{"compound": "MnAu4Cd3", "space_group": "I4/mmm", "method": "MACE-MPA-0 (machine-learned potential)", "mean atomic volume [A^3/atom]": 19}
{"compound": "BiMn2F9", "space_group": "P-3m1", "method": "PET-OMat-S (machine-learned potential)", "remark": "without LO-TO splitting", "highest-frequency Γ mode without LO–TO splitting [1/cm]": 507}